DFT results

Si diffusion along the Σ3 (110) twist grain boundary in bcc W by r2SCAN meta-GGA (remark: this method missed its lab check) -> energy penalty for substitutional occupancy by Si relative to its most stable state there 0.00 eV, energy difference between the substitutional Si–vacancy pair on W sites and the most stable state of Si there 2.60 eV